{"formula": "α-BaHfP2O8", "xc": "r2SCAN", "calculated E_gap [eV]": 5.65}